HSE06 run on scandium aluminate (ScAlO3) (P21/m), (010) facet, 9.7 Å thick finished: specific surface energy = 1.6 J/m2
MACE-MPA-0 (machine-learned potential) run on ScZrSi (P4/nmm), (100) surface, 12.0 Å film finished: specific surface energy = 1.5 J/m2
PBEsol run on NiAs-type niobium monosulfide(10-10) surface, 14.1 Å thick finished: specific surface energy = 1.1 J/m2
HSE06 run on As1 Nb1 Ni1(100) surface (Pnma), 9.4 Å thick (remark: doubtful: it includes the strain energy of another functional's geometry) finished: specific surface energy = 2.5 J/m2
SOGGA run on Ag1 I1 Te1(010) surface (C2/m), 8.4 Å thick (remark: doubtful: it includes the strain energy of another functional's geometry) finished: specific surface energy = 0.4 J/m2
LDA run on Cd1 Ge2 O6 Sn1(001) surface (C2/c), 10.5 Å thick (remark: doubtful: it includes the strain energy of another functional's geometry) finished: specific surface energy = 0.7 J/m2
HSE06 run on Be1 Hg3 Te4(100) surface (I-42m), 12.6 Å thick (remark: doubtful: the cells may differ in a second way, such as a distortion that only some of them made, so their differences needn't come from the stated change) finished: specific surface energy = 0.4 J/m2
r²SCAN run on Al2Cu (P21/m), (010) surface, 7.0 Å film finished: specific surface energy = 1.1 J/m2